wurtzite-structure ZnO containing 4.17 at.% lithium and 4.17 at.% gallium relative to total cations, stress-free, one quasi-random Zn44Li2Ga2O48 cell; DFT (LDA) (remark: not checked against measurements); low-frequency dielectric constant for E ⊥ c, clamped cell 9.22; ε_∥(0) for E ∥ c at fixed strain 9.99
wurtzite-structure GaN containing 8.33 at.% calcium and 8.33 at.% tin relative to total cations, stress-free, one quasi-random Ga40Ca4Sn4N48 cell; DFT (LDA) (remark: not checked against measurements); low-frequency dielectric constant for E ⊥ c, clamped cell 10.57; ε_∥(0) for E ∥ c at fixed strain 12.09
wurtzite AlN with Zn on 25% of the cation sites and Ti on 25% of the cation sites, stress-free, one quasi-random Al24Zn12Ti12N48 cell; DFT-r2SCAN; low-frequency dielectric constant for E ⊥ c, clamped cell 10.92; ε_∥(0) for E ∥ c at fixed strain 13.25
wurtzite Al₀.₇₅Sc₀.₂₅N in which Ca replaces 18.8% of the cations and 6.25% of the N sites are left vacant for charge compensation, stress-free, one quasi-random Al27Sc12Ca9N45 cell; DFT-r2SCAN; low-frequency dielectric constant for E ⊥ c, clamped cell 11.28; ε_∥(0) for E ∥ c at fixed strain 18.71
Hf-doped wurtzite Al₀.₇₅Sc₀.₂₅N with Hf on 6.25% of cation sites and charge-compensating vacancies on 2.08% of cation sites, (0001) film at +2% biaxial strain, one quasi-random Al32Sc12Hf3N48 cell; r2SCAN+rVV10 (remark: not checked against measurements); low-frequency dielectric constant for E ⊥ c, clamped cell 9.76; ε_∥(0) for E ∥ c at fixed strain 16.55
indium-doped wurtzite GaN (33.3% of cation sites), (0001) film at -1% biaxial strain, one quasi-random Ga32In16N48 cell; DFT-PBEsol (remark: not checked against measurements); low-frequency dielectric constant for E ⊥ c, clamped cell 11.25; ε_∥(0) for E ∥ c at fixed strain 12.59
wurtzite-structure AlN containing 8.33 at.% zinc and 8.33 at.% tin relative to total cations, stress-free, one quasi-random Al40Zn4Sn4N48 cell; DFT-PBEsol; low-frequency dielectric constant for E ⊥ c, clamped cell 9.02; ε_∥(0) for E ∥ c at fixed strain 11.01
wurtzite-structure AlN containing 8.33 at.% gallium and 8.33 at.% lanthanum relative to total cations, stress-free, one quasi-random Al40Ga4La4N48 cell; DFT-r2SCAN; low-frequency dielectric constant for E ⊥ c, clamped cell 9.76; ε_∥(0) for E ∥ c at fixed strain 11.30